DFT results

According to r2SCAN and r2SCAN+rVV10, Ba₂YGaS₅ (P1̄) has a static εr of 11.9.
According to HSE06 hybrid DFT, CoFe₂(PO₄)₃ (R3̄c) has a high-frequency dielectric constant of 4.14, a refractive index n of 2.03, a birefringence Δn of 0.115, a below-gap reflectance of 0.116 and an electronic contribution to the polarizability of 25.9 Å³ per formula unit.
At the r2SCAN+rVV10 level, SnNS (P2₁/c) (remark: has imaginary modes; without LO-TO splitting) shows a highest Γ-point phonon frequency of 2375 cm^-1.
At the r2SCAN meta-GGA level, CaYAgSe₃ (P2₁/m) (absolute temperature 300 K) shows a frequency at 50% cumulative lattice thermal conductivity for 100 nm grains of 40 cm^-1 and a frequency at 90% cumulative lattice thermal conductivity for 100 nm grains of 168 cm^-1.
According to r2SCAN+U, La2FeCrO6 (P21/c) (at 600 K) has a phonon thermal conductivity of 2.6 W m-1 K-1, a monoisotopic lattice thermal conductivity of 2.6 W m-1 K-1, a lattice thermal conductivity of a polycrystal with 100 nm grains of 2.0 W m-1 K-1, a lattice heat diffusivity of 0.79 mm²/s, a ρc_v of 3.24 MJ/(m³ K) and a Cv-weighted anharmonic phonon linewidth as % of frequency of 5.4.
According to r2SCAN meta-GGA, Li₃TaO₄ (P2/c) (absolute temperature 300 K) has a phonon thermal conductivity of 3.5 W m-1 K-1, a monoisotopic lattice thermal conductivity of 3.5 W m-1 K-1, a lattice thermal conductivity of a polycrystal with 100 nm grains of 2.7 W m-1 K-1, a lattice heat diffusivity of 1.1 mm²/s, a ρc_v of 3.35 MJ/(m³ K) and a Cv-weighted anharmonic phonon linewidth as % of frequency of 5.0.
According to HSE06 hybrid DFT, MnInF₅ (C2/c) has a high-frequency dielectric constant of 2.18, a refractive index n of 1.47, a birefringence Δn of 0.028, a below-gap reflectance of 0.037 and an electronic contribution to the polarizability of 6.96 Å³ per formula unit.
At the r2SCAN+U level, Bi₂CoRuO₈ (Cmmm) (remark: may be too low, without LO-TO splitting) shows a maximum phonon wavenumber of 681 cm^-1.
According to r2SCAN meta-GGA, Y₂ZnO₄ (C2/m) (absolute temperature 300 K) has a frequency at 50% cumulative lattice thermal conductivity for 100 nm grains of 155 cm^-1 and a frequency at 90% cumulative lattice thermal conductivity for 100 nm grains of 381 cm^-1.
At the r2SCAN meta-GGA level, K₂ZrF₆ (C2/c) shows a high-frequency dielectric constant of 2.25, an ionic contribution to the dielectric constant of 5.81, a refractive index n of 1.50, a birefringence Δn of 0.031, a below-gap reflectance of 0.040 and an electronic contribution to the polarizability of 9.08 Å³ per formula unit. When it is measured, the refractive index is 1.465 (monoclinic, at 589 nm, single value listed for a biaxial crystal).
At the r2SCAN meta-GGA level, Zr₃NiN (Cmcm) shows an a-axis resistivity at 300 K of 28 uOhm cm, an electrical resistivity along the b axis at 300 K of 34 uOhm cm and a ρc(300 K) of 42 uOhm cm.
According to r2SCAN meta-GGA, BaCu(TeO3)2 (C2/c) (at 600 K) has a frequency at 50% cumulative lattice thermal conductivity for 100 nm grains of 43 cm^-1 and a frequency at 90% cumulative lattice thermal conductivity for 100 nm grains of 232 cm^-1.
At the r2SCAN+rVV10 level, WO(P2O7) (C2/m) shows a specific heat capacity at constant volume cV (T = 298 K) of 0.465 kJ/(kg K).
At the r2SCAN+rVV10 level, Nb₃SeBr₇ (P3m1) (absolute temperature 300 K) shows a median mean free path Λ of thermal energy carriers of 55 nm, a median vg of heat-carrying phonons of 2.2 km/s and a median relaxation time τ of the heat carriers of 19 ps.
According to r2SCAN meta-GGA, grandidierite MgAl₃SiO₆(BO₃) has an rms displacement of Si along the a axis at 298 K of 0.053 Å, a √⟨u_b²⟩ of Si at 298 K of 0.057 Å, a root-mean-square displacement of silicon along the c axis at 298 K of 0.059 Å, an rms displacement of B along the a axis at 298 K of 0.080 Å, a √⟨u_b²⟩ of B at 298 K of 0.057 Å and a root-mean-square displacement of boron along the c axis at 298 K of 0.055 Å.
At the r2SCAN+rVV10 and r2SCAN level, CdSb2 (I4122) shows a mean ε∞ of 18.42.